First-principles data

r2SCAN predicts that a neutral Al vacancy in Au2Al (Pnma) (Al-rich) has a formation energy before relaxation of 1.31 eV.

r2SCAN gives a (001)-oriented Fe3Ir surface (P4/mmm) (terminated by half a layer of Fe, with FeIr beneath) a site-projected magnetic moment of the outermost Fe atoms of 3.25 μB and a site-projected magnetic moment of the outermost Ir atoms of 0.85 μB.

HSE06 gives the complex formed by an Al-on-Hf substitution and a S-on-O substitution in monoclinic HfO2 (remark: a level of Al_Hf–S_O may be missing) a total magnetisation (charge state +3) of 0 μB and a total magnetisation (charge state -1) of 0 μB.

r2SCAN+rVV10 with HSE06 band edges gives a vacant H site in AgC3N2H6S (P-1) (2i, frac. coords. 0.4 0.34 0.5, atomic μ fixed by the host's decomposition phases) (remark: further charges may be stable) a formation energy with the Fermi level at midgap of 1.47 eV.

r2SCAN gives a neutral vacant Rh site in Y4RhAl (F-43m) (at the Rh-rich extreme) a formation energy before relaxation of 2.67 eV and a change in total magnetic moment of 0.0 μB.

r2SCAN+rVV10 predicts that a (10-1)-oriented Ba2GeTe2Se2 surface (P21/m) (Ba-terminated, with Te beneath) has a mean of the two principal surface stresses (tension positive) of 0.1 N/m.

r2SCAN+rVV10 with HSE06 band edges predicts that a F-on-Te substitution in Mg3Te2Se (Cc) (lattice site 4a (0.39 0.08 0.14), growth environment most favourable for its incorporation) has a formation energy with the Fermi level at midgap of 1.32 eV.

r2SCAN with HSE06 band edges predicts that B on O's site in monoclinic ZrO2 (P21/c) (site 4e at 0.43 0.17 0.66, in the growth that favours it most) (remark: further charges may be stable) has a formation energy in the -3 charge state with the Fermi level at the valence band maximum of 18.25 eV.